Simulation summary

crystal  symmetry  functional  remark  result
Ba5(BO3)3Br  C2221  r2SCAN meta-GGA  -  formation energy -3.00 eV/atom
Mn₄Hg  I4/m  r2SCAN meta-GGA  -  largest atomic moment 3.90 μB; magnetisation 0.00 T; size of the spin polarisation at Fermi level 0.00 %; lead of parallel spins over the best other order -162 meV per magnetic atom
Cu₂SnPS₄F  P2₁  r2SCAN+rVV10  -  formation energy -0.70 eV/atom
LaMg₂H₇  P4₁2₁2  r2SCAN meta-GGA  -  bulk modulus 67 GPa
Ni3Sn  P63/mmc  r2SCAN meta-GGA  -  shear modulus 74 GPa; Young's modulus 197 GPa
MgCN₂  Cmcm  r2SCAN+rVV10  -  density 2.26 g/cm³; energy above competing phases 40 meV/atom; cohesive energy 5.53 eV/atom
Zn4PF5  Cmcm  r2SCAN+rVV10  -  formation energy -1.97 eV/atom
MoAgSi₂  P4/nmm  r2SCAN meta-GGA  -  volume 14.8 Å³/atom
Mn2IrAl  F-43m  r2SCAN meta-GGA  -  formation energy -0.54 eV/atom
Ta2MoO7  P21/c  r2SCAN+U+rVV10  -  formation energy -2.83 eV/atom
CoNi6Zn  Fm-3m  DFT (PBEsol)  -  largest atomic moment 1.68 μB; magnetisation 0.63 T; size of the spin polarisation at Fermi level 65 %; lead of parallel spins over the best other order 23 meV per magnetic atom
TiNb₃VTe₄  Cm  r2SCAN meta-GGA  -  shear modulus 39 GPa; Young's modulus 97 GPa
Fe₃Ga₂  R3̄m  r2SCAN meta-GGA  -  magnetic moment 1.31 μB/atom
TiNb₃Te₂Se₄  C222₁  r2SCAN meta-GGA  the magnetic order is undecided  magnetic moment 0.00 μB/atom
Ba₃IrO₅  Pnnm  r2SCAN meta-GGA  -  magnetic moment 0.11 μB/atom
LaCr₃  Cmcm  r2SCAN meta-GGA  -  largest atomic moment 3.16 μB; magnetisation 0.00 T; size of the spin polarisation at Fermi level 0.00 %
Ba₂NiAs₂  Cmce  r2SCAN meta-GGA  -  calculated least direct gap 0.36 eV
ScCr2As2  P4/nmm  r2SCAN+rVV10  -  largest atomic moment 3.38 μB; magnetisation 0.00 T; size of the spin polarisation at Fermi level 0.00 %; lead of parallel spins over the best other order -330 meV per magnetic atom
β-KrF₂  -  HSE06 hybrid DFT  -  calculated least direct gap 5.04 eV
Al₂BN₃  C2  r2SCAN meta-GGA  -  density 3.06 g/cm³; energy above competing phases 55 meV/atom; cohesive energy 6.12 eV/atom
CrWF₇  P1̄  r2SCAN+U+rVV10  -  largest atomic moment 2.44 μB; magnetisation 0.00 T; lead of parallel spins over the best other order -7 meV per magnetic atom
Fe₃TcO₈  C2  r2SCAN meta-GGA  -  bulk modulus 75 GPa
NiPd₄Se  Cmmm  DFT (PBEsol)  -  density 10.35 g/cm³; energy above competing phases 88 meV/atom; states at Fermi level 1.15 per eV per atom
CaCO₃  P2₁/c  r2SCAN meta-GGA  -  calculated least direct gap 6.56 eV